Computed values

## near-interface Si dangling bond with two O and one Si back-bonds at SiO₂ on Si(001) (model 2), 0.9 Å into the amorphous SiO2 from interface 1, total charge 0, reaction: Si• + HCl → Si-Cl + H
RPBE results
remark: one path at one site in one model; not checked against measurements
EIS relative to neutral DB + HCl(g): 0.41 eV
EFS relative to neutral DB + HCl(g): 0.78 eV
asymptotic reaction energy (separated reactants to separated products): 0.68 eV